| Compound | Space group | Method | Result |
|---|---|---|---|
| Sr3P | Pnma | r2SCAN+rVV10 | average Bader volume of Sr 31.3 Å^3; average Bader volume of P 46.1 Å^3 |
| Fe₂Co | Cmmm, no. 65 | r2SCAN meta-GGA | average net Bader charge per Fe atom 0.13 e; average net Bader charge per Co atom -0.26 e |
| SrCu(OH)₄·H₂O | P2/c, no. 13 | r2SCAN meta-GGA | elastic stiffness constant C46 -1.1 GPa |
| MgPdGa | P-6m2 | r2SCAN meta-GGA | nearest-neighbour Pd–Ga distance 2.52 angstrom; nearest-neighbour Mg–Pd distance 2.93 angstrom |
| ReGa₃ | P4₂/mnm, no. 136 | r2SCAN meta-GGA | colour parameter L* 68; a* value 1; CIELAB yellow-blue coordinate b* -1; CIELAB chroma 1 |
| Rb₅ClF₄ | C2/m, no. 12 | r2SCAN+rVV10 | volume per atom 24.1 Å3/atom |
| TiFe6Ge6 | P6/mmm | r2SCAN meta-GGA | electric field gradient (EFG) V_zz at titanium nuclei -3.59 ×10²¹ V/m²; EFG asymmetry parameter η at the Ti site 0.00; magnitude of e²qQ/h at the Ti site 21.4 MHz; maximum titanium nuclear quadrupole resonance (NQR) frequency 4.59 MHz; electric field gradient (EFG) V_zz at iron nuclei -3.57 ×10²¹ V/m²; EFG asymmetry parameter η at the Fe site 0.73 |
| YAg | Pm3̄m, no. 221 | r2SCAN meta-GGA | nearest-neighbour Y–Ag distance 3.14 angstrom |
| AgSnGeS₄ | Imma, no. 74 | r2SCAN meta-GGA | elastic stiffness constant C44 33.3 GPa; elastic stiffness constant C55 7.9 GPa; elastic stiffness constant C66 8.1 GPa |
| RbIn₃S₅ | P2/m, no. 10 | r2SCAN+rVV10 | S 3p-band center vs. VBM (occupied states) -1.95 eV |
| MoRh₂B₄ | Immm, no. 71 | r2SCAN meta-GGA | density of electronic states at ε_F 0.25 per eV per atom |
| Ca₃Mg₂Pt₃In | Amm2, no. 38 | r2SCAN meta-GGA | unscreened Drude ħω_p 4.25 eV; lowest unscreened intraband plasma energy over electric-field directions 3.82 eV; lowest bulk plasmon energy 10.29 eV; LSPR quality factor −ε′/ε″ (λ = 633 nm) 0.58; fraction of incident sunlight absorbed by an opaque specimen 37 %; T_lum (film thickness 10 nm) 34 % |
| BaCu(CO₃)F₂ | Pbcm, no. 57 | r2SCAN meta-GGA | VB effective density of states at 300 K 2.3e+20 cm^-3; E(VB) − E(VB−1) in the spin channel of the valence-band maximum 0.00 eV; depth of the opposite-spin valence-band top below the VBM 0.32 eV |
| Ba₄NiSbO₈ | Cmmm, no. 65 | r2SCAN+U | hole eff. mass (a direction) 1.9 m₀; hole eff. mass (c direction) 2.9 m₀; hole effective mass along the b axis 14 m₀ |
| KAu(IO₃)₄ | P1, no. 1 | r2SCAN meta-GGA | calculated spin-orbit-corrected direct band-gap energy 2.57 eV |
| Ni₃Se₄O₁₀Cl₂ | C2/m, no. 12 | r2SCAN+U | electric field gradient (EFG) V_zz at selenium nuclei -37.5 ×10²¹ V/m²; EFG asymmetry parameter η at the Se site 0.45; electric field gradient (EFG) V_zz at chlorine nuclei 1.69 ×10²¹ V/m²; EFG asymmetry parameter η at the Cl site 0.49; magnitude of e²qQ/h at the Cl site 3.35 MHz; maximum chlorine nuclear quadrupole resonance (NQR) frequency 1.74 MHz |
| Sr₃Ir₂Zn₃ | Cmcm, no. 63 | r2SCAN meta-GGA | N(E_F) including spin-orbit coupling 0.31 per eV per atom |
| CsY₂InSe₄ | P6̄m2, no. 187 | r2SCAN+rVV10 | nearest-neighbour Y–Se distance 2.87 angstrom; nearest-neighbour In–Se distance 3.28 angstrom; nearest-neighbour Cs–Se distance 3.54 angstrom |
| C8H14S4 | P-1 | r2SCAN+rVV10 | volume per atom 10.0 Å3/atom |
| C₁₅H₁₂O₂ | P2₁, no. 4 | r2SCAN+rVV10 | modulus of rigidity 5.2 GPa; E-modulus 13.7 GPa; Poisson's ratio (μ) 0.31; density 1.41 g/cm³; B 12.1 GPa; universal anisotropy factor A_U 0.76 |
| Mg₂RhAu₃ | Pm, no. 6 | r2SCAN meta-GGA | plasma frequency 5.04 eV; Fermi-surface rms average of v_F 6.17 ×10⁵ m/s; ρ_0 × λ 12.4 ×10⁻¹⁶ Ω m²; smallest intraband plasma frequency 4.84 eV; plasma frequency along the direction where it is highest 5.17 eV; product of resistivity and electron mean free path along the most favourable axis 12.0 ×10⁻¹⁶ Ω m² |
| FeV₄S₈ | P6₃/mmc, no. 194 | r2SCAN meta-GGA | nearest-neighbour V–S distance 2.33 angstrom; nearest-neighbour Fe–S distance 2.43 angstrom |
| Ba3Pt2In | P21/c | r2SCAN meta-GGA | nearest-neighbour Pt–In distance 2.74 angstrom; nearest-neighbour Ba–Pt distance 3.07 angstrom |
| Hf₄PN₃ | P6₃/mmc, no. 194 | r2SCAN meta-GGA | average Bader volume of Hf 11.7 Å^3; average Bader volume of P 19.9 Å^3; average Bader volume of N 12.4 Å^3 |